Calculated properties

Formula	System	Method	Remark	Result
Si3Ge in the P-4m2 structure with 1.04% substitution of Si by Tl (3.8×10²⁰ cm⁻³)	chemically ordered alloy, neutral supercell dopants, site coordinated by 2 Si + 2 Ge, host r2SCAN lattice constants, mm2 site symmetry, SOC neglected	TASK on r²SCAN geometries	not checked against measurements; another form is close in energy, and other methods may prefer it	shift on doping of the fourth-lowest level into which the valence band edge splits 0.215 eV; spectral weight of the fourth-lowest level into which the valence band edge splits 36 %
Zn2SnO4 (P4122) with Cl on 6.25% of the O sites (3.1×10²¹ cm⁻³)	periodic array of neutral dopants, site beside 3 Zn and 1 Sn, at the undoped r2SCAN lattice, no spin-orbit coupling	TASK on r²SCAN geometries	not checked against measurements	shift on doping of the fourth-lowest level into which the valence band edge splits -0.109 eV; spectral weight of the fourth-lowest level into which the valence band edge splits 27 %; shift on doping of the fifth-lowest level into which the valence band edge splits 0.038 eV; spectral weight of the fifth-lowest level into which the valence band edge splits 31 %
Zn2SnO4 (P4122) with Hf on 12.5% of the Zn sites (3.1×10²¹ cm⁻³)	periodic array of neutral dopants, site beside 6 O, at the undoped r2SCAN lattice, site symmetry 1, no spin-orbit coupling	r2SCAN meta-GGA	not checked against measurements; another form is close in energy, and other methods may prefer it	shift on doping of the fourth-lowest level into which the valence band edge splits 0.001 eV; spectral weight of the fourth-lowest level into which the valence band edge splits 35 %